Simulation summary

formula & functional & spin moment per Pt atom [μB] \\
\hline
Pt & r2SCANh & 0.56 \\